| Crystal | Symmetry | Case | lab value | Theory | Remark | Result |
|---|---|---|---|---|---|---|
| ScInN2 | C2/m | biaxially strained by +1.5% in the (001) plane | - | DFT (LDA) | - | calculated smallest direct gap 2.225 eV |
| AlCl3 | C2/m | - | - | r²SCAN+D3(BJ)-ATM | - | hole mass (harmonic mean over directions) 1.570 m_e |
| MoO3 | - | sheet | - | HSE06@PBE | - | ionization energy 9.6 eV |
| Sn3SiGe4 | P3m1 | - | - | DFT-PBEsol | - | volume 27 Å³/atom |
| TiTaRu2 | P4/mmm | +1% uniaxial strain along [001] | - | DFT-PBE | - | density of states within about 0.2 eV of the Fermi level 0.822 states/eV per atom; mean Fermi velocity 3.160 10⁵ m/s; energy relative to the unstrained cell 0.287 meV/atom; uniaxial stress, positive in tension 1.070 GPa |
| CdI2 | - | sheet | - | DFT-PBE | - | lowest optical phonon at the zone centre (negative if imaginary) 45.48 cm⁻¹ |
| α-Ti3AlC2 | - | +1% (0001) biaxial strain, out-of-plane dimension fixed | - | DFT-PBEsol | - | mean distance to the nearest neighbour 2.229 Å; shortest distance from C to its first shell of neighbours 2.071 Å; longest distance from C to its first shell of neighbours 2.192 Å |
| Co2Pt5IrSi8 | Cm | - | - | DFT-r2SCAN | - | density of states within about 0.4 eV of the Fermi level 0.204 states/eV per atom |
| Y2InN3 | Immm | - | - | DFT-PBEsol | without LO-TO splitting | highest zone-center phonon frequency 510 cm-1 |
| Li2AsBiO6 | R3 | - | - | DFT-PBEsol | - | formation energy -1.4 eV/atom |
| Al3P2As | C222 | +1.6% biaxial strain in the (001) plane | - | DFT-PBEsol | - | energy relative to the unstrained cell 3.844 meV/atom; mean in-plane stress, positive in tension 1.814 GPa |
| AuAg3In3Ga | Amm2 | biaxially strained by -1% in the (010) plane | - | DFT-PBE | - | longest distance from Au to its first shell of neighbours 3.238 Å; strain normal to the (010) plane 1.354 % |
| SrBaMg4Sb4 | P2/m | - | - | PET-OMat-S (machine-learned potential) | - | volume 32 Å³/atom |
| MoCo3Si8 | Cmmm | - | - | DFT-PBE | doubtful: it includes the strain energy of another functional's geometry | formation energy -0.2 eV/atom |
| PbTi2ZrO6 | I-42m | - | - | DFT-r2SCAN | - | calculated band gap 0.0 eV |
| AgAuSe | Fddd | - | - | PET-OMAD-S (machine-learned potential) | without LO-TO splitting | highest zone-center phonon frequency 236 cm-1 |
| Sr2TiSnO6 | P4/mmm | - | - | MACE-MPA-0 (machine-learned potential) | - | volume 13 Å³/atom |
| SnSe | P6_3mc | - | SnSe (Pnma): formation enthalpy = -88.7 kJ/mol (298.15 K) | r²SCAN+rVV10 | - | formation energy -0.3 eV/atom |
| Ba2SrHf3O9 | P-3m1 | - | - | DFT-PBEsol | - | calculated smallest direct gap 3.717 eV |
| C | Fd-3m | +3.6% shear strain between [110] and [001] | - | DFT-PBEsol | - | mean distance to the nearest neighbour 1.517 Å; shortest distance from C to its first shell of neighbours 1.517 Å; longest distance from C to its first shell of neighbours 1.562 Å |
| HfCoNiSi2 | P42/mmc | - | - | MACE-MPA-0 (machine-learned potential) | - | volume 14 Å³/atom |
| ZnI2 | - | 2D sheet | - | DFT-r2SCAN | without LO-TO splitting | highest zone-center phonon frequency 212 cm-1 |
| Ti2SiGe | C2/m | biaxially strained by -1.2% in the (010) plane | - | MACE-MPA-0 (machine-learned potential) | - | energy relative to the unstrained cell 2.447 meV/atom; mean in-plane stress, positive in tension -2.177 GPa |
| ZrTiO4 | P4/nbm | - | - | DFT-r2SCAN | doubtful | hole mass (harmonic mean over directions) 2.941 m_e |
| PtBi2 | P31m | +1.2% biaxial strain in the (0001) plane | - | PET-MAD-S 1.6 (machine-learned potential) | - | energy relative to the unstrained cell 1.489 meV/atom; mean in-plane stress, positive in tension 0.693 GPa |
| Zn4S3Se | P3m1 | +3.6% shear deformation between [0001] and [1-100] | - | HSE06@PBE | - | calculated smallest direct gap 2.460 eV |
| NiAg3 | P4/mmm | uniaxially strained by -1.5% along [110], zero transverse strain | - | MACE-MPA-0 (machine-learned potential) | without LO-TO splitting | highest zone-center phonon frequency 185 cm-1 |
| TiTaNbSi3 | I4mm | - | - | PW91 | - | density of states within about 0.2 eV of the Fermi level 0.633 states/eV per atom |
| TiGeSi4N8 | F-43m | - | - | DFT-PBEsol | - | volume 9 Å³/atom |
| Ba2PbTiO6 | P4/mmm | - | - | MACE-MPA-0 (machine-learned potential) | - | lowest optical phonon at the zone centre (negative if imaginary) -303.0 cm⁻¹ |
| Ti3V3GeSi2 | P-6 | - | - | DFT-PBEsol | - | calculated band gap 0.0 eV |
| alpha-rhombohedral B | - | +1.5% axial strain in the [1-100] direction | unstrained B (phase not stated): band gap = 1.55 eV (298 K) | GLLB-SC | - | calculated band gap 2.0 eV |